We ran PBEsol ΔSCF on r2SCAN+rVV10 geometries on a surface Ru atom (bonded to 9 Ru, and to C of the adsorbate; 1.2 Å below the adsorbate-free surface's top heavy atom) beside intact adsorbed HfCp2Me2 on Ru(0001), with a quarter layer of O in hcp hollows (2×2) (coverage 0.99 per nm²) (remark: its lab check passed, but had no case like this; at best metastable, as a reacted form is lower) and found that its Ru 3d5/2 core-level binding energy relative to EF (calibrated against one experimental peak) is 279.71 eV and its Ru 3d5/2 core-level shift with respect to the substrate line is -0.28 eV.